Calculations on the band of the O-H stretch of weakly hydrogen-bonded OH bonded to Si (2 modes per cell) at the reacting site before the step O-H* + HfBr4 → O-HfBr3* + HBr on hydroxylated (101) face of α-cristobalite SiO2 with 4.9 OH nm⁻² present as single silanols (simulation cell of 1.6 nm²) with DFT-PBEsol yield a mean length of the stretching bonds of 0.985 Å.

With rev-vdW-DF2, we obtain for the band of the antisymmetric N-H stretch of NH2 bonded to Si (4 modes per cell) at the reacting site before the step N-H* + HfCl4 → N-HfCl3* + HCl on fully passivated Si(100)-2×1 with one NH2 on each dimer atom along one side of the row and one H on each along the other (simulation cell of 1.2 nm²) a mean length of the stretching bonds of 1.024 Å.